L10 CoNi (P4/mmm) (started as Cmmm) was studied in r²SCAN+SOC (remark: doubtful: it includes the strain energy of another functional's geometry), where its energy relative to the P4/mmm structure equals -1.34 meV/atom.